1. the reaction Al(N(CH3)2)F2* → Al(N(CH3)2)F* + F* on Al/Ir-terminated IrAl(110): rev-vdW-DF2 Al–F distance in the transition state, breaking bond 3.39 Å, imaginary frequency of the transition state (magnitude, rigid slab) 53 cm-1, net Bader charge of the adsorbate at the transition state -0.39 e, zero-point energy contribution to the forward activation barrier -0.02 eV